Calculated properties

α-cristobalite SiO₂(101) surface with 4.9 single silanol groups per nm², band of the O-H stretch of OH bonded to Si (one mode per cell) at the reacting site after the step O-SiMe3* + SiH2Cl2 → O-SiH2Cl* + SiMe3Cl (earlier: SiMe3(NMe2) binds at O-H and loses NMe2 as HNMe2), 1.6 nm² per periodic cell by r2SCAN+rVV10 (remark: not checked against measurements; the product may have lower forms) => IR intensity per cell with the field normal to the surface 27 km/mol
Si(110) surface with all other sites capped by H, band of the bend of SiH bonded to two Cl and Ge (the higher in wavenumber of 2 such; one mode per cell) at the reacting site after the step SiHCl3(g) → SiHCl2* + Cl* (at two bonded surface atoms (bare Ge and bare Ge)), 1.3 nm² per periodic cell by PBEsol (remark: not checked against measurements; the product may have lower forms; rough, from few k-points) => absolute IR intensity A per cell (E ∥ surface, both directions summed) 72 km/mol
β-Si₃N₄(0001) with 6.0 NH₂/nm² and 6.0 NH/nm², band of the Hf-N stretch of N bonded to two C and Hf (mixed with the rock of CH3 bonded to N; one mode per cell) at the reacting site before the step N-Hf(NH2)(NMe2)2* + NH3 → N-Hf(NH2)2(NMe2)* + HNMe2 (earlier: Hf(NMe2)4 binds at N-H and loses NMe2 as HNMe2, then NH3 replaces the grafted group's NMe2 with NH2, releasing HNMe2), 1.5 nm² per periodic cell by PBEsol (remark: not checked against measurements; rough, from few k-points) => absolute IR intensity A per cell (E ∥ surface, both directions summed) 70 km/mol
amorphous InGaZnO4 with 6.9 OH per nm², band of the bend of OH bonded to two Zn (mixed with the bend of OH bonded to Ga and Zn; the higher in wavenumber of 2 such; 2 modes per cell) at the reacting site after the step O-H* + O-AlCl2* → (O)2AlCl* + HCl (earlier: AlCl3 monomer binds at O-H and loses Cl as HCl), 1.2 nm² cell by PBEsol (remark: not checked against measurements; one small patch, and a learned potential made the glass; other bonds also changed, which the equation doesn't show; the product may have lower forms; rough, from few k-points) => absolute IR intensity A per cell (E ∥ surface, both directions summed) 200 km/mol
Mo(110) (clean), band of the symmetric Mo-O stretch of O bonded to C and two Mo (mixed with the Mo-C stretch of C bonded to Co, three Mo and O; one mode per cell) at the reacting site after the step CoCp(CO)2 → Co(C5H5)(CO)* + CO*, 1.1 nm² per periodic cell by PBEsol (remark: not checked against measurements; the product may have lower forms) => IR intensity per cell with the field normal to the surface 1.0 km/mol
hydroxyl-terminated α-Al₂O₃(0001) (15.3 μ-OH/nm²), band of the O-H stretch of hydrogen-bonded OH bonded to two Al (2 modes per cell) at the reacting site before the step O-H* + (O)2MoF4* → (O)3MoF3* + HF (earlier: MoF6 binds at O-H and loses F as HF, then the grafted group loses F as HF to another O-H), 1.4 nm² per periodic cell by rev-vdW-DF2 (remark: not checked against measurements) => IR intensity per cell with the field normal to the surface 51 km/mol
hydroxylated monoclinic HfO2(001), with 7.6 bridging OH per nm², band of the bend of OH bonded to two Hf (the highest in wavenumber of 4 such; 2 modes per cell) at the reacting site after the step O-H* + O-HfCl3* → (O)2HfCl2* + HCl (earlier: HfCl4 binds at O-H and loses Cl as HCl; one surface proton had also moved), 1.1 nm² cell by rev-vdW-DF2 (remark: not checked against measurements; the product may have lower forms) => IR intensity per cell with the field normal to the surface 0.3 km/mol
hydrogen-terminated germanium (100)-(2×1) with one hydrogen atom at each end of every dimer, band of the C-H stretch of CH2 bonded to C and N (the higher in wavenumber of 2 such; one mode per cell) at the reacting site after the step Ge-H* + Hf(NEtMe)4 → Ge-NEtMe* + HfH(NEtMe)3, 1.3 nm² per periodic cell by rev-vdW-DF2 (remark: not checked against measurements; the product may have lower forms) => IR intensity per cell with the field normal to the surface 4.0 km/mol
AlN(10-10), with one OH on each top Al and one H on each top N, band of the O-H stretch of OH bonded to Al (one mode per cell) at the reacting site after the step O-H* + HfCl4 → O-HfCl3* + HCl, 0.9 nm² cell by PBEsol (remark: not checked against measurements; the product may have lower forms; rough, from few k-points) => absolute IR intensity A per cell (E ∥ surface, both directions summed) 70 km/mol
Ga₂O₃(010) (β phase, clean surface), band of the Ga-O stretch of O bonded to Ga and Mo (one mode per cell) at the reacting site after the step MoO2Cl2 → MoO2Cl* + Cl*, 1.4 nm² per periodic cell by rev-vdW-DF2 (remark: not checked against measurements; other bonds also changed, which the equation doesn't show; the product may have lower forms) => IR intensity per cell with the field normal to the surface 4.0 km/mol
clean Si₀.₇₅Ge₀.₂₅(001) (2 × 1), band of the scissor of PH2 bonded to Si (one mode per cell) at the reacting site after the step PH3(g) → PH2* + H* (at the two atoms of one dimer (bare Si and bare Si)), 2.4 nm² per periodic cell by PBEsol (remark: not checked against measurements; the product may have lower forms; rough, from few k-points) => absolute IR intensity A per cell (E ∥ surface, both directions summed) 34 km/mol